Calculated properties

unmodified HfO2(001) in the monoclinic phase, ordered monolayer of the phosphonic acid C11H25O4P (R-PO(OH)2 → RPO3H* + H*, R = 11-hydroxyundecyl, H* on a surface anion), 3.79 molecules per nm², 1 per cell by rev-vdW-DF2 (remark: this kind of calculation missed its lab check; such tilts were far too large; includes a rearrangement of the surface) → tail-group tilt (from surface normal) 49 deg
bare Cu(111), ordered monolayer of the phosphonic acid C11H23O3P (R-PO(OH)2 → RPO3H* + ½ H2, R = undec-10-enyl), 4.55 molecules per nm², 1 per cell by rev-vdW-DF2 (remark: this kind of calculation missed its lab check; such tilts were far too large) → tail-group tilt (from surface normal) 38 deg
unmodified molybdenum (110), ordered monolayer of the thiol C11H24S (R-SH → RS* + ½ H2, R = undecyl), 3.58 molecules per nm², 1 per cell by rev-vdW-DF2 (remark: this kind of calculation missed its lab check; such tilts were far too large) → tail-group tilt (from surface normal) 50 deg
unmodified tungsten (110), ordered monolayer of the carboxylic acid C13H10O2 (R-COOH → RCOO* + ½ H2, R = biphenyl-4-yl), 3.54 molecules per nm², 1 per cell by rev-vdW-DF2 (remark: this kind of calculation missed its lab check; such tilts were far too large; a carboxylate has bent over, and binds through its carbon too) → tail-group tilt (from surface normal) 39 deg
unmodified ruthenium (0001), ordered monolayer of the amine C12H27N (R-NH2 → RNH2*, R = dodecyl), 5.29 molecules per nm², 1 per cell by rev-vdW-DF2 (remark: this kind of calculation missed its lab check; such tilts were far too large) → tail-group tilt (from surface normal) 4 deg
bare Co(0001), ordered monolayer of the phosphonic acid C8H19O3P (R-PO(OH)2 → RPO3H* + ½ H2, R = octyl), 3.17 molecules per nm², 1 per cell by rev-vdW-DF2 (remark: this kind of calculation missed its lab check; such tilts were far too large) → tail-group tilt (from surface normal) 58 deg